Nb₂CCl₂ MXene (space group P-3m1) | r²SCAN+rVV10 | bulk modulus: 34 GPa